We ran DFT (PBEsol) on TaIr<sub>3</sub>Al<sub>2</sub> [#194] (remark: without LO-TO splitting) and found that its highest phonon wavenumber at q = 0 (without LO–TO splitting) is 372 cm⁻¹. When ordered VRhGa<sub>0.5</sub>Al<sub>0.5</sub> [#187] is calculated with hybrid DFT (HSE06) (remark: without LO-TO splitting), the highest phonon wavenumber at q = 0 (without LO–TO splitting) is 348 cm⁻¹. We ran PET-OMat-S (machine-learned potential) on TiNbPtSi<sub>3</sub> [#38] (remark: without LO-TO splitting) and found that its highest phonon wavenumber at q = 0 (without LO–TO splitting) is 370 cm⁻¹. We ran PET-MAD-S 1.6 (machine-learned potential) on TaMo<sub>6</sub> [#139] (remark: without LO-TO splitting) and found that its highest phonon wavenumber at q = 0 (without LO–TO splitting) is 235 cm⁻¹.